{"formula": "Ca6Al7O16", "sg": "I-43d", "xc": "r²SCAN+rVV10", "E_form [eV atom⁻¹]": -3.30}
{"formula": "zirconium phosphate sulfate (Zr₂(PO₄)₂(SO₄))", "sg": "Pc, no. 7", "xc": "r²SCAN+rVV10", "E_form [eV atom⁻¹]": -2.73}